Calculated properties

Task: estimate the MACE-MPA-0 (machine-learned potential) result for tetragonal PtCu<sub>2</sub>Al<sub>3</sub> [P4/mmm].
Answer: volume per atom 13.7 Å³/atom

Task: estimate the DFT-PBEsol result for a two-dimensional crystal of gallium monosulfide (GaS) (biaxial in-plane strain ε = +3%).
Answer: ionization energy 6.06 eV

Q: What does DFT-PBEsol give for Mg3Zn5S4Se4 [Pm] (-0.75% uniaxial strain along [010])?
A: The volume per atom is 22.0 Å³/atom.

Q: What does DFT-PBE give for Sn4Te3Se [R3m] (remark: doubtful: it includes the strain energy of another functional's geometry)?
A: The ΔE<sub>f</sub> is -0.29 eV/atom.